At the SOGGA level, FePd8 (I4/mmm) shows a volume per atom of 14.1 A^3/atom.
According to DFT (PBEsol), NaSbTe2 (C2/c) has an average distance from the Te site to its 6 nearest neighbors of 3.143 Å.